Calculated properties

Formula	Symmetry	Functional	Remark	Result
LaAuAl	Imm2	rVV10	-	electronic density of states near the Fermi level (within about 0.4 eV) 0.661 states/eV per atom
NaAg5Po2F2	I4/mmm	GGA-PBEsol	-	electronic density of states near the Fermi level (within about 0.4 eV) 0.173 states/eV per atom
Y6AsPSe4	C2/m	AM05	-	electronic density of states near the Fermi level (within about 0.4 eV) 0.418 states/eV per atom
FeIr2Rh2	Cm	LDA	not the ground state	electronic density of states near the Fermi level (within about 0.4 eV) 1.219 states/eV per atom; spin polarisation of the electronic states near the Fermi level 1.28 %; maximum atom-resolved spin moment 2.378 Bohr magnetons
Ni4SeO3	I-42m	AM05	-	electronic density of states near the Fermi level (within about 0.4 eV) 0.690 states/eV per atom; mixing energy relative to NiO and NiSe in the P42/mmc structure 185.7 meV/atom
1T-VSe2	P-3m1	HSE06+D3(BJ)	-	electronic density of states near the Fermi level (within about 0.4 eV) 0.360 states/eV per atom; spin polarisation of the electronic states near the Fermi level 77.36 %; maximum atom-resolved spin moment 1.282 Bohr magnetons
AgAl	Pmma	r²SCAN	-	electronic density of states near the Fermi level (within about 0.4 eV) 0.195 states/eV per atom; GH 41.56 GPa; VRH Young's modulus 109.9 GPa; Poisson's ratio (Voigt–Reuss–Hill average) 0.322; speed of sound (longitudinal, polycrystalline) 4.805 km/s; polycrystalline transverse sound velocity 2.462 km/s
ZrNi6P4	P-6m2	TPSS	-	electronic density of states near the Fermi level (within about 0.4 eV) 0.588 states/eV per atom